First-principles data

| Compound | Case | Theory | Remark | Shortest distance from the molecule's O to the surface's Ta [angstrom] | Shortest distance from the molecule's H to the surface's O [angstrom] | Maximum O-H bond strain in the molecule on adsorption [%] | Adsorbate net charge from Bader analysis [e] |
|---|---|---|---|---|---|---|---|
| amorphous Ta2O5 with 4.7 OH per nm² | acetic acid adsorbed, 1.27 nm² cell | r²SCAN+rVV10 | one patch of a glass that a learned potential made; the slab has a lower form | 2.16 | 1.44 | 10 | 0.02 |